Computed values

compound; case; theory; remark; ¹⁷O a_iso [MHz]; ¹⁷O hyperfine coupling A_xx (smallest-magnitude principal value) [MHz]; intermediate-magnitude principal value of the ¹⁷O hyperfine tensor [MHz]; largest-magnitude principal component of the oxygen-17 hyperfine interaction [MHz]
amorphous InGaZnO4 of low density (5.24 g/cm³); "O atom (neighbours Ga at 2.00 Å (which has 4 O), Ga at 2.01 Å (5 O), In at 2.18 Å (4 O), In at 2.24 Å (4 O); 3.16 Å from the defect) at an O vacancy (charge +1; the missing O was bonded to 2 In and 2 Zn; nearest metals In at 2.2 Å, Zn at 2.4 Å, In at 2.5 Å, Zn at 2.6 Å and Ga at 3.7 Å)"; LAK on r2SCAN geometries; "not checked against measurements; a learned potential made the glass; this form is never the stable one in HSE06"; -137; -117; -117; -177
a-InGaZnO (In:Ga:Zn = 10:1:1); "O atom (neighbours In at 2.05 Å (which has 3 O), In at 2.07 Å (5 O), In at 2.08 Å (5 O); 2.78 Å from the defect) at an O vacancy (charge +1; the missing O was bonded to 3 In; nearest metals In at 1.7 Å, In at 2.2 Å, In at 2.3 Å, In at 3.2 Å and In at 3.6 Å)"; HSE06 on r2SCAN geometries; "not checked against measurements; a learned potential made the glass; this form is never the stable one in HSE06"; -38.8; -27.3; -27.8; -61.4
amorphous ternary oxide containing indium and gallium in a mole ratio of 1 to 2; "O atom (neighbours Ga at 1.82 Å (which has 3 O), In at 2.13 Å (6 O), In at 2.13 Å (5 O); 2.86 Å from the defect) at an O vacancy (charge +1; the missing O was bonded to 2 In and 1 Ga; nearest metals Ga at 1.7 Å, In at 2.0 Å, In at 2.3 Å, Ga at 3.4 Å and Ga at 3.4 Å)"; LAK on r2SCAN geometries; "not checked against measurements; a learned potential made the glass; this form is never the stable one in HSE06"; -57.9; -46.4; -46.8; -80.5
a-InGaZnO (In:Ga:Zn = 1:3:2); "O atom (neighbours Ga at 1.84 Å (which has 4 O), Ga at 1.84 Å (3 O), Ga at 2.03 Å (5 O); 3.23 Å from the defect) at an O vacancy holding one H (charge 0; as H on metal; the missing O was bonded to 2 Ga and 1 Zn; nearest metals Ga at 1.6 Å, Ga at 1.9 Å, Zn at 2.2 Å, Ga at 3.2 Å and Ga at 3.3 Å)"; r²SCAN; "not checked against measurements; a learned potential made the glass; this form is never the stable one in HSE06"; -53.0; -43.7; -44.0; -71.4
amorphous ternary oxide containing gallium and zinc in a mole ratio of 1 to 1; "O atom (neighbours Ga at 1.89 Å (which has 4 O), Zn at 1.96 Å (3 O), Zn at 1.99 Å (4 O), Zn at 2.31 Å (4 O); 3.2 Å from the defect) at an O vacancy (charge +1; the missing O was bonded to 2 Ga and 1 Zn; nearest metals Zn at 1.9 Å, Ga at 2.1 Å, Ga at 2.3 Å, Ga at 3.2 Å and Zn at 3.2 Å)"; r²SCAN; "not checked against measurements; a learned potential made the glass; it may ionize in a larger cell; this form is never the stable one in HSE06"; -66.7; -61.0; -61.1; -78.2
a-Ga2O3; "O atom (neighbours Ga at 1.82 Å (which has 3 O), Ga at 1.87 Å (4 O), Ga at 1.99 Å (5 O); 3.69 Å from the defect) at interstitial H (charge 0; as a hydroxyl; nearest metals Ga at 2.2 Å, Ga at 2.6 Å, Ga at 2.7 Å, Ga at 2.7 Å and Ga at 2.7 Å)"; HSE06 on r2SCAN geometries; "not checked against measurements; a learned potential made the glass; this form is never the stable one in HSE06"; -64.7; -54.1; -54.5; -85.5
a-InGaZnO (In:Ga:Zn = 2:1:1); "O atom (neighbours Ga at 1.89 Å (which has 4 O), Zn at 1.90 Å (3 O), Ga at 1.93 Å (4 O); 2.42 Å from the defect) at an O vacancy (charge +1; the missing O was bonded to 1 In, 2 Ga and 1 Zn; nearest metals Ga at 1.8 Å, Ga at 1.9 Å, In at 2.2 Å, Zn at 2.2 Å and In at 3.7 Å)"; LAK on r2SCAN geometries; "not checked against measurements; a learned potential made the glass; this form is never the stable one in HSE06"; -60.2; -52.0; -52.2; -76.4
amorphous ternary oxide containing indium and gallium in a mole ratio of 1 to 5; "O atom (neighbours Ga at 1.77 Å (which has 3 O), Ga at 1.79 Å (4 O); 3.15 Å from the defect) at an O vacancy (charge +1; the missing O was bonded to 1 In and 2 Ga; nearest metals Ga at 1.5 Å, Ga at 2.0 Å, In at 2.5 Å, Ga at 3.3 Å and Ga at 3.6 Å)"; r²SCAN; "not checked against measurements; a learned potential made the glass; this form is never the stable one in HSE06"; -22.9; -11.0; -12.0; -45.8
a-InGaZnO (In:Ga:Zn = 5:1:3); "O atom (neighbours Zn at 1.96 Å (which has 4 O), In at 2.09 Å (6 O), In at 2.17 Å (3 O), In at 2.55 Å (6 O); 4.23 Å from the defect) at an O vacancy holding one H (charge 0; as H on metal; the missing O was bonded to 2 In, 1 Ga and 1 Zn; nearest metals Ga at 2.0 Å, In at 2.1 Å, In at 2.2 Å, Zn at 2.4 Å and In at 3.4 Å)"; r²SCAN; "not checked against measurements; a learned potential made the glass; this form is never the stable one in HSE06"; -28.1; -17.7; -17.9; -48.8
amorphous In-Ga-Zn oxide (In:Ga:Zn = 1:2:1); "O atom (neighbours Ga at 1.81 Å (which has 4 O), Zn at 1.90 Å (3 O), In at 2.04 Å (5 O); 3.02 Å from the defect) at an O vacancy (charge +1; the missing O was bonded to 1 Ga and 3 Zn; nearest metals Zn at 1.8 Å, Zn at 1.8 Å, Zn at 2.1 Å, Ga at 2.7 Å and In at 3.5 Å)"; LAK on r2SCAN geometries; "not checked against measurements; a learned potential made the glass; it may ionize in a larger cell; this form is never the stable one in HSE06"; -67.7; -61.7; -62.0; -79.3
amorphous Ga-Zn oxide (Ga:Zn = 1:5); "O atom (neighbours Ga at 1.84 Å (which has 3 O), Zn at 2.00 Å (4 O), Zn at 2.04 Å (4 O), Zn at 2.22 Å (4 O); 2.8 Å from the defect) at an O vacancy (charge +1; the missing O was bonded to 1 Ga and 2 Zn; nearest metals Ga at 1.8 Å, Zn at 1.9 Å, Zn at 2.0 Å, Zn at 3.2 Å and Ga at 3.2 Å)"; r²SCAN; "not checked against measurements; a learned potential made the glass; this form is never the stable one in HSE06"; -50.8; -38.0; -38.2; -76.1
amorphous ternary oxide containing gallium and zinc in a mole ratio of 5 to 1; "O atom (neighbours Ga at 1.82 Å (which has 3 O), Ga at 1.86 Å (4 O), Ga at 2.35 Å (5 O); 2.84 Å from the defect) at an O vacancy holding one H (charge 0; as H on metal; the missing O was bonded to 3 Ga and 1 Zn; nearest metals Ga at 1.6 Å, Ga at 1.9 Å, Ga at 2.3 Å, Zn at 2.7 Å and Ga at 3.4 Å)"; LAK on r2SCAN geometries; "not checked against measurements; a learned potential made the glass; this form is never the stable one in HSE06"; -72.0; -51.0; -52.0; -111